Calculated properties

Compound; Space group; Method; Remark; Magnetic moment [Bohr magnetons per atom]
Sr3ScInSb4; Pnnm; HSE06; -; 0.0
BaMgSn2Se6; P2_1/c; r2SCAN+rVV10; -; 0.0
LiCoO2; Fd-3m; r2SCAN+U; -; 0.0
NdCoIn2; Pmma; r2SCAN; "4f moments left out; the magnetic order is undecided"; 0.5
Na3Li3Cu4CoF21; P1; r2SCAN+U; -; 0.0
delafossite CuScO2; R-3m; r2SCAN+U+rVV10; -; 0.0
MnFe2Ni9; P-3m1; r2SCAN; -; 1.4
PtSnIrS5; P-1; r2SCAN+rVV10; -; 0.0